First-principles data

PbSnSSe in SnS-type monolayer form, Sn and Se up, Pb and S down, homogeneous ferroelectric switching, lattice constants fixed, s the path length over all atoms; r²SCAN+rVV10 (remark: not checked against measurements); polar displacement of the metals along the armchair axis at s = 0.05 Å 0.15 Å; polar displacement of the metals along the armchair axis at s = 0.11 Å 0.11 Å; polar displacement of the metals along the armchair axis at s = 0.17 Å 0.05 Å; polar displacement of the metals along the armchair axis at s = 0.22 Å 0.01 Å; polar displacement of the metals along the armchair axis at s = 0.24 Å 0.00 Å